Calculated properties

Calculations on Lu5Pb3Ge (space group C2/m, monoclinic) with r²SCAN yield a net magnetic moment μ of 0.0 μB/atom.